trigonal CaCr2As2 (P-3m1) was studied in DFT-HSE06 (remark: not the ground state), where its transverse sound velocity vt of the polycrystalline aggregate equals 2.704 km/s and its θD^el equals 320.8 K. orthorhombic Ca2MgCdO4 (Cmmm) was studied in DFT-PBEsol, where its transverse sound velocity vt of the polycrystalline aggregate equals 4.065 km/s and its θD^el equals 581.0 K. triclinic Nb2VFe3Ir3Ni3 (P-1) was studied in SevenNet-l3i5 (machine-learned potential), where its transverse sound velocity vt of the polycrystalline aggregate equals 2.289 km/s and its θD^el equals 325.3 K. Within Stillinger-Weber (force field), monoclinic Cd4SeS2Te (Pm) is found to have a transverse sound velocity vt of the polycrystalline aggregate of 2.405 km/s and a θD^el of 263.1 K. Within DFT-PBEsol, Al8PAs6Sb (R3m) is found to have a transverse sound velocity vt of the polycrystalline aggregate of 3.242 km/s and a θD^el of 376.3 K. Within MACE-MPA-0 (machine-learned potential), BaCaBiSbO6 (R3) is found to have a transverse sound velocity vt of the polycrystalline aggregate of 2.861 km/s and a θD^el of 381.6 K. monoclinic Lu4S4TeSe (C2/m) was studied in DFT-PBEsol, where its transverse sound velocity vt of the polycrystalline aggregate equals 2.123 km/s and its θD^el equals 237.2 K. orthorhombic Sc2O2S (Immm) was studied in DFT-PBEsol, where its transverse sound velocity vt of the polycrystalline aggregate equals 3.994 km/s and its θD^el equals 534.7 K. triclinic InGaAlBAs3N (P1) was studied in DFT-r2SCAN, where its transverse sound velocity vt of the polycrystalline aggregate equals 3.208 km/s and its θD^el equals 404.2 K. Within DFT-PBEsol, orthorhombic SrZnPd4 (Cmmm) is found to have a transverse sound velocity vt of the polycrystalline aggregate of 2.310 km/s and a θD^el of 295.1 K. Within DFT-PBEsol, rhombohedral Ta2Fe3Mn (R-3m) (remark: doubtful) is found to have a transverse sound velocity vt of the polycrystalline aggregate of 3.011 km/s and a θD^el of 431.5 K. orthorhombic PbMg3Se2Te2 (Amm2) was studied in DFT-PBEsol, where its transverse sound velocity vt of the polycrystalline aggregate equals 1.611 km/s and its θD^el equals 172.4 K. Within DFT (LDA), triclinic AgAlCl3Br (P1) is found to have a transverse sound velocity vt of the polycrystalline aggregate of 1.224 km/s and a θD^el of 139.0 K. YVO4 (P4/nbm) was studied in DFT-r2SCAN, where its transverse sound velocity vt of the polycrystalline aggregate equals 3.635 km/s and its θD^el equals 533.6 K. Within DFT-PBEsol, Ga2Al2N3P (Cmm2) is found to have a transverse sound velocity vt of the polycrystalline aggregate of 4.397 km/s and a θD^el of 620.1 K. orthorhombic Sc2S2Se (Immm) was studied in DFT (LDA), where its transverse sound velocity vt of the polycrystalline aggregate equals 3.270 km/s and its θD^el equals 390.1 K. orthorhombic NbPt2 (Immm) was studied in DFT-PBEsol, where its transverse sound velocity vt of the polycrystalline aggregate equals 2.685 km/s and its θD^el equals 358.2 K. Within DFT-r2SCAN, Ca2RuPt3 (R-3m) is found to have a transverse sound velocity vt of the polycrystalline aggregate of 2.382 km/s and a θD^el of 300.8 K. orthorhombic Ba5SrZrO8 (Immm) was studied in SevenNet-0 (machine-learned potential), where its transverse sound velocity vt of the polycrystalline aggregate equals 2.626 km/s and its θD^el equals 316.8 K. Within DFT-PBEsol, cubic CaLaPb6 (Fm-3m) is found to have a transverse sound velocity vt of the polycrystalline aggregate of 1.407 km/s and a θD^el of 152.8 K. Within DFT-PBEsol, monoclinic Cu3ScAl2O6 (C2/m) is found to have a transverse sound velocity vt of the polycrystalline aggregate of 3.683 km/s and a θD^el of 556.2 K. Within DFT-PBEsol, tetragonal Co4NiAu (P4/mmm) is found to have a transverse sound velocity vt of the polycrystalline aggregate of 2.791 km/s and a θD^el of 410.4 K. Within DFT-PBEsol, BaRuPb2O6 (R-3) is found to have a transverse sound velocity vt of the polycrystalline aggregate of 1.596 km/s and a θD^el of 214.8 K. tetragonal KCd2InSe4 (I-42m) was studied in DFT-PBEsol (remark: doubtful: it relaxed to a cell whose proportions differ from the given one's by over 8%), where its transverse sound velocity vt of the polycrystalline aggregate equals 1.145 km/s and its θD^el equals 123.4 K. Within MACE-MPA-0+D3(BJ) (machine-learned potential), monoclinic Cd2Hg2SeS3 (C2) is found to have a transverse sound velocity vt of the polycrystalline aggregate of 1.389 km/s and a θD^el of 156.8 K. Within DFT-PBEsol, InGa2AsP2 (I-4m2) is found to have a transverse sound velocity vt of the polycrystalline aggregate of 2.947 km/s and a θD^el of 344.7 K. Within DFT-PBEsol, monoclinic BaSrTiSe4 (P21/m) is found to have a transverse sound velocity vt of the polycrystalline aggregate of 1.407 km/s and a θD^el of 153.6 K. rhombohedral InGa4Al3N8 (R3m) was studied in DFT-PBEsol, where its transverse sound velocity vt of the polycrystalline aggregate equals 4.297 km/s and its θD^el equals 630.8 K. monoclinic Hg3STeSe (P21) was studied in PET-MAD-S 1.6 (machine-learned potential), where its transverse sound velocity vt of the polycrystalline aggregate equals 1.315 km/s and its θD^el equals 141.6 K. Within DFT-PBEsol, monoclinic Cu2NiZrO4 (P2/m) is found to have a transverse sound velocity vt of the polycrystalline aggregate of 2.591 km/s and a θD^el of 380.1 K. Within DFT-HSE06, Ba3SrGa4Si4 (P-6m2) is found to have a transverse sound velocity vt of the polycrystalline aggregate of 3.011 km/s and a θD^el of 333.1 K. Gd3RbNa2S6 (C2/m) was studied in DFT-r2SCAN, where its transverse sound velocity vt of the polycrystalline aggregate equals 2.524 km/s and its θD^el equals 284.1 K.